Computed values

TeO3 (R-3c) by r2SCAN -> volumetric mass density 6.349 g/cm³; vs expt.: density 5.08 g/cm³ (288 to 298 K)